Calculated properties

Q: What does DFT-r2SCAN give for In_Sn in a sheet of stannic oxide (with 25% indium)?
A: The net spin magnetic moment per cell is 1 μ_B and the maximum spin magnetic moment on a single atom is 0.148 μ_B.

Task: estimate the TPSS result for N_O in yttrium orthoaluminate (space group R-3c) (with 16.7% nitrogen).
Answer: net spin magnetic moment per cell 1 μ_B and maximum spin magnetic moment on a single atom 0.497 μ_B